formula & symmetry & theory & Reuss bulk modulus at 300 K by a learned potential [GPa] & experimental value \\
\hline
AlSb & F-43m & a learned potential, Reuss's bound at 300 K, on a structure that the potential relaxed and DFT didn't & 58.1 & bulk modulus = 59.3 GPa (sphalerite, 300 K, from elastic constants, ultrasonic wave propagation) \\
cubic spinel ZnIn2O4 & - & a learned potential, Reuss's bound at 300 K, on a structure that the potential relaxed and DFT didn't & 159.3 & - \\
SrCoGe3 & I4mm & a learned potential, Reuss's bound at 300 K, on a structure that the potential relaxed and DFT didn't & 80.3 & - \\